Computed values

| Crystal | Symmetry | Theory | Result |
|---|---|---|---|
| Ga1 Rh1 | P2$_{1}$3, cubic | GGA-PBEsol | bulk elastic modulus 196 GPa |
| B2 Ru3 Y1 | P6/mmm, hexagonal | DFT-LDA | N(E) within ~0.4 eV of E$_{F}$ 0.660 states/eV per atom |